First-principles data

gamma-copper molybdate (P1̄, triclinic), Fe dopant on a Cu site (site 1 of 3), 1 of 6 replaced | DFT (PBEsol) (remark: doubtful) | calculated widest DOS gap near the Fermi level EF: 0.488 eV